First-principles data

Calculations on Ta_Hf in HfAg2RbCsSe4 (P2) (1 in every 4 substituted) with PBEsol0 yield a theoretical width of the largest electronic gap close to E_F of 1.908 eV, a total spin magnetic moment of the cell of 1 μ_B and a largest local magnetic moment (spin contribution) of 0.533 μ_B.